DFT results

La8Ni3CoO16 (Pmma) by r²SCAN+U -> largest atom-resolved magnetic moment 2.47 μ_B, μ0M 0.00 T, E(lowest non-FM order) − E(FM) -111 meV per magnetic atom
triclinic Ga3MnO6 (P-1) by DFT-r2SCAN -> largest atom-resolved magnetic moment 3.18 μ_B, μ0M 0.00 T, E(lowest non-FM order) − E(FM) -29 meV per magnetic atom
trigonal Pt30Rh6Y11Ca (P-3m1) by DFT-r2SCAN (remark: the magnetic order is undecided) -> largest atom-resolved magnetic moment 0.18 μ_B, μ0M 0.02 T, magnitude of the spin polarisation of the Fermi-level density of states 7 %, E(lowest non-FM order) − E(FM) 0.0 meV per magnetic atom
hexagonal ZnV2N (P63/mmc) by DFT-r2SCAN -> largest atom-resolved magnetic moment 0.70 μ_B, μ0M 0.00 T, magnitude of the spin polarisation of the Fermi-level density of states 0.00 %, E(lowest non-FM order) − E(FM) -19 meV per magnetic atom
triclinic Fe12ZnSr12Ba5N24 (P1) by DFT-r2SCAN -> largest atom-resolved magnetic moment 1.83 μ_B, μ0M 0.00 T
triclinic Ta4Al4NdCa7O24 (P1) by r²SCAN+U (remark: 4f moments left out) -> largest atom-resolved magnetic moment 0.29 μ_B, μ0M 0.00 T, E(lowest non-FM order) − E(FM) -1 meV per magnetic atom
ThUPt2 (Pmmn) by DFT-r2SCAN -> largest atom-resolved magnetic moment 2.39 μ_B, μ0M 0.00 T, magnitude of the spin polarisation of the Fermi-level density of states 0.00 %, E(lowest non-FM order) − E(FM) -36 meV per magnetic atom
orthorhombic Sn6Fe6Mg (Immm) by DFT-r2SCAN -> largest atom-resolved magnetic moment 2.71 μ_B, μ0M 0.00 T, magnitude of the spin polarisation of the Fermi-level density of states 0.00 %, E(lowest non-FM order) − E(FM) -24 meV per magnetic atom
KSr4GdYAl(BO3)6 (P1) by DFT-r2SCAN (remark: the magnetic order is undecided) -> largest atom-resolved magnetic moment 6.89 μ_B, μ0M 0.21 T, E(lowest non-FM order) − E(FM) 0.0 meV per magnetic atom
triclinic W6Cu6BiBa11O36 (P1) by r²SCAN+U -> largest atom-resolved magnetic moment 0.73 μ_B, μ0M 0.01 T, E(lowest non-FM order) − E(FM) -14 meV per magnetic atom
orthorhombic V5Sc2O8 (Immm) by DFT-HSE06 -> largest atom-resolved magnetic moment 2.21 μ_B, μ0M 0.00 T, E(lowest non-FM order) − E(FM) -265 meV per magnetic atom
Ag20Bi3RhF32 (I-42m) by DFT-r2SCAN (remark: the magnetic order is undecided) -> largest atom-resolved magnetic moment 2.63 μ_B, μ0M 0.06 T, E(lowest non-FM order) − E(FM) 0.0 meV per magnetic atom
Ni14GaSb (P4/mmm) by DFT-r2SCAN (remark: the magnetic order is undecided) -> largest atom-resolved magnetic moment 0.96 μ_B, μ0M 0.51 T, magnitude of the spin polarisation of the Fermi-level density of states 76 %, E(lowest non-FM order) − E(FM) 1 meV per magnetic atom
orthorhombic NiSr2O4 (Pnma) by DFT-r2SCAN -> largest atom-resolved magnetic moment 1.92 μ_B, μ0M 0.00 T, E(lowest non-FM order) − E(FM) -24 meV per magnetic atom
orthorhombic vanadium(II) phosphate (Pmna) by r²SCAN+U (remark: the magnetic order is undecided) -> largest atom-resolved magnetic moment 2.20 μ_B, μ0M 0.00 T, E(lowest non-FM order) − E(FM) -212 meV per magnetic atom
LiMg4CrF12 (P21212) by DFT-r2SCAN (remark: the magnetic order is undecided) -> largest atom-resolved magnetic moment 2.40 μ_B, μ0M 0.18 T, E(lowest non-FM order) − E(FM) 0.0 meV per magnetic atom